Q: What does RPBE on rescaled r²SCAN geometries give for a free-standing 2.99 nm thick (0001) film of Ru [P63/mmc] (14 atomic layers, 300 K, current along [11-20]) (remark: not checked against measurements)?
A: The ballistic-limit G/W (chemical potential shift Δμ = -0.2 eV) is 55.9 G₀/nm, the ballistic-limit G/W (chemical potential shift Δμ = -0.1 eV) is 55.4 G₀/nm, the ballistic-limit G/W (chemical potential shift Δμ = +0.1 eV) is 58.7 G₀/nm and the ballistic-limit G/W (chemical potential shift Δμ = +0.2 eV) is 58.5 G₀/nm.

Task: estimate the RPBE on rescaled r²SCAN geometries result for a free-standing (0001) nanofilm (thickness 0.8 nm) of molybdenum monophosphide [P-6m2] (5 atomic layers, Mo-terminated on both sides, ordered N adlayer of 5.5 atoms/nm² on the top surface, T = 300 K, transport along [11-20]) (remark: not checked against measurements).
Answer: ballistic-limit G/W (chemical potential shift Δμ = -0.2 eV) 5.43 G₀/nm, ballistic-limit G/W (chemical potential shift Δμ = -0.1 eV) 4.72 G₀/nm, ballistic-limit G/W (chemical potential shift Δμ = +0.1 eV) 3.99 G₀/nm and ballistic-limit G/W (chemical potential shift Δμ = +0.2 eV) 4.17 G₀/nm

Task: estimate the DFT-PBEsol result for a free-standing (100) nanofilm (thickness 0.71 nm) of cobalt monoaluminide [Pm-3m] (conduction along [011] at 300 K, 5 layers of atoms, each face ending in aluminum) (remark: not checked against measurements).
Answer: ballistic-limit G/W (chemical potential shift Δμ = -0.2 eV) 6.33 G₀/nm, ballistic-limit G/W (chemical potential shift Δμ = -0.1 eV) 7.23 G₀/nm, ballistic-limit G/W (chemical potential shift Δμ = +0.1 eV) 8.12 G₀/nm and ballistic-limit G/W (chemical potential shift Δμ = +0.2 eV) 9.01 G₀/nm

Task: estimate the DFT-r2SCAN result for a free-standing (111) nanofilm (thickness 0.31 nm) of nickel disilicide [Fm-3m] (slab of 3 atomic planes cleaved to leave Si 0.78 Å above the underlying Ni plane on each face, conduction along [1-21] at 300 K) (remark: not checked against measurements).
Answer: ballistic-limit G/W (chemical potential shift Δμ = -0.2 eV) 2.73 G₀/nm, ballistic-limit G/W (chemical potential shift Δμ = -0.1 eV) 3.53 G₀/nm, ballistic-limit G/W (chemical potential shift Δμ = +0.1 eV) 4.47 G₀/nm and ballistic-limit G/W (chemical potential shift Δμ = +0.2 eV) 4.41 G₀/nm